ordered Mg$_{0.5}$Zn$_{0.5}$CuO$_{2}$ (#25) was studied in LDA (VWN), where its density of states within about 0.2 eV of the Fermi level equals 0.400 states/eV per atom and its largest spin moment on one atom equals 0.000 μB.
Re$_{4}$NbTa$_{2}$ (#12) was studied in DFT-HSE06, where its density of states within about 0.2 eV of the Fermi level equals 0.424 states/eV per atom.